ordered Ba$_{0.5}$Sr$_{0.5}$ZrS$_{3}$ (space group P$\bar{6}$m2, No. 187) (external pressure of 0.5 GPa) was studied in revPBE, where its volume equals 25.8 Å³/atom.

HfWC$_{2}$ (space group R$\bar{3}$m, No. 166) was studied in PET-OMAD-S (machine-learned potential), where its volume equals 11.1 Å³/atom.

CoPt$_{2}$Ni (space group Cm, No. 8) (uniaxial [100] strain of -0.5%) was studied in EAM (force field), where its volume equals 12.7 Å³/atom.

Rb$_{4}$CdMn$_{3}$F$_{12}$ (space group Cmmm, No. 65) was studied in r2SCAN, where its largest spin moment on one atom equals 4.620 μB.

Within EAM (force field), FeCo2PtNi4 (space group P4mm) is found to have a shear modulus (Hill average) of 64.23 GPa, a Young's modulus (Hill average) of 172.4 GPa, an elastic constant C11 of 231.0 GPa, an elastic constant C12 of 155.2 GPa, an elastic constant C13 of 164.4 GPa and an elastic constant C33 of 209.4 GPa.

Within PBE+U, Bi$_{2}$CoNiO$_{6}$ (space group C2/c, No. 15) is found to have a largest spin moment on one atom of 1.750 μB.

Within PBEsol, PtCd2Zn (space group P4/mmm) (-2% uniaxial strain along [001]) (remark: doubtful) is found to have an energy relative to the unstrained cell of 0.570 meV/atom and a uniaxial stress, positive in tension of -0.842 GPa.

ordered In$_{0.5}$Al$_{0.5}$Bi (space group P$\bar{4}$m2, No. 115) (under biaxial strain of +1.6% in the (001) plane) was studied in PBE, where its volume equals 37.1 Å³/atom.

Co$_{2}$NCl (space group P3m1, No. 156) was studied in rSCAN, where its net moment equals 0.80 μB/atom.

CdAl2Se2Te2 (space group P1) was studied in MS2 (remark: doubtful: it includes the strain energy of another functional's geometry), where its energy relative to the C2 order with 67% unlike pairs equals 42.37 meV/atom.

Within PW91, ordered HfMo$_{0.5}$W$_{0.5}$Si$_{4}$ (space group C222, No. 21) (cell parameters taken from Ti$_{2}$MoWSi$_{8}$) is found to have a density of states within about 0.4 eV of the Fermi level of 0.298 states/eV per atom.

Within MS2, Zn6SeSTe4 (space group C222) (remark: doubtful: it includes the strain energy of another functional's geometry) is found to have an energy of formation of -0.48 eV/atom.

Within PBEsol, SnWO5 (space group I4mm) is found to have a volume of 18.7 Å³/atom.

SiO2 (space group P6222) (+1% biaxial strain in the (10-10) plane) was studied in r2SCAN, where its energy relative to the unstrained cell equals 1.740 meV/atom and its mean in-plane stress, positive in tension equals 2.227 GPa.

Within PET-OMat-S (machine-learned potential), PbLaFe$_{2}$O$_{6}$ (space group R32, No. 155) (remark: without LO-TO splitting) is found to have a top optical phonon of 647 cm-1.

A sheet of CdH2O2 was studied in PBEsol+D3(BJ), where its electron affinity equals 2.01 eV.

LaTaO$_{4}$ (space group P2/c, No. 13) (uniaxial [001] strain of +0.5%) was studied in PBE0, where its theoretical band gap equals 6.28 eV.

Within LDA, LaBi2FeO6 (space group R3) (at 5 GPa) is found to have a theoretical band gap of 1.07 eV.

ordered Sr$_{0.5}$Ca$_{0.5}$TiO$_{3}$ (space group Fm$\bar{3}$m, No. 225) was studied in r2SCAN, where its mean electron mass equals 0.59 m_e.

Within PBEsol, NbCoCu (space group Imma, No. 74) (uniaxial [001] strain of +1.2%) is found to have a theoretical band gap of 0.00 eV.

MgSnN$_{2}$ (space group P3m1, No. 156) was studied in PBE, where its bulk modulus equals 114 GPa.

Within PBE, Ga$_{2}$AlNP$_{2}$ (space group Imm2, No. 44) (external pressure of 20 GPa) is found to have a lattice constant a of 3.516 Å, a lattice constant b of 3.548 Å, a lattice constant c of 14.19 Å, a density of 4.549 g/cm³, a mean distance to the nearest neighbour of 2.078 Å and a shortest distance from P to its first shell of neighbours of 2.214 Å.

CuSn4 (space group Ccce) was studied in PBEsol, where its longest distance from Sn to its first shell of neighbours equals 3.284 Å.

ordered Cs$_{0.75}$Rb$_{0.25}$Cl$_{0.25}$I$_{0.75}$ (space group R$\bar{3}$m, No. 166) was studied in MACE-MPA-0 (machine-learned potential), where its elastic constant C44 equals 7.89 GPa.